First-principles data

[HSE06 hybrid DFT] zinc-blende GaAs, nearest-neighbor As(Ga)–Te(As) pair, charge 0, spin 1/2, about C3v symmetry, nucleus: As with 3 Ga at 2.44 to 2.45 Å and 1 As at 2.51 Å, 2.51 Å from the atom with the most spin, mean of 3 alike (remark: the isotropic part lacks core polarization; in a test radical the isotropic part was over 25% off the all-electron value): isotropic ⁷⁵As hyperfine coupling a = 131 MHz, axial ⁷⁵As hyperfine coupling b (A∥ = a + 2b) = 34.3 MHz